DFT results

Q: What does PBEsol+DMFT give for HfVS4 (space group #164)?
A: The largest lasting moment of a d shell in the paramagnet is 0.850 μB and the largest instantaneous moment of a d shell is 1.900 μB.

Q: What does PBEsol+DMFT give for a Re substitutional on Ge (ReGe) in Mn2CoGe (space group #216) (1 in 8)?
A: The largest lasting moment of a d shell in the paramagnet is 3.387 μB and the largest instantaneous moment of a d shell is 3.575 μB.

Q: What does PBEsol+DMFT give for a (100) slab of ScFeSi (space group #129) (7.8 Å film)?
A: The largest lasting moment of a d shell in the paramagnet is 0.675 μB, the largest instantaneous moment of a d shell is 1.802 μB and the mass enhancement of the quasiparticles is 1.449.

Task: estimate the PBEsol+DMFT result for a (010) film of Ta5Sn (about 14 Å thick ({110} on the underlying cubic axes), with Nb for the outermost Ta).
Answer: largest lasting moment of a d shell in the paramagnet 0.197 μB, largest instantaneous moment of a d shell 1.792 μB and mass enhancement of the quasiparticles 1.081

Task: estimate the PBEsol+DMFT result for TiO2-II.
Answer: largest lasting moment of a d shell in the paramagnet 0.000 μB and largest instantaneous moment of a d shell 1.155 μB

Task: estimate the PBEsol+DMFT result for MgLa2Ni3Sb4 (space group P-4m2).
Answer: largest lasting moment of a d shell in the paramagnet 0.072 μB and largest instantaneous moment of a d shell 0.946 μB

Q: What does PBEsol+DMFT give for substitutional Sb (SbFe) in austenite (Fe) (1 in 27)?
A: The largest lasting moment of a d shell in the paramagnet is 1.755 μB and the largest instantaneous moment of a d shell is 2.397 μB.

Q: What does PBEsol+DMFT give for a Si substitutional on O (Si_O) in VO2(R) (25% Si)?
A: The largest lasting moment of a d shell in the paramagnet is 1.217 μB and the largest instantaneous moment of a d shell is 1.981 μB.